Th2PaSbO5 (P4/nmm) by r²SCAN+rVV10 (remark: the magnetic order is undecided) => maximum local moment m_max 0.56 μ_B, saturation magnetisation μ_0M_s 0.00 T, magnitude of the spin polarization at the Fermi level 0.0 %
GaSb incorporating 40% AlSb and 10^18.6 germanium atoms per cm³, grown at 450 °C with anion share 0 under a hydrogen pressure of 10^−3 bar and subsequently heat-treated at 350 °C by VASP (PBEsol with hybrid band edges) (remark: in holes, at the solubility limit) => log10 of the doping limit per cubic centimeter 19.51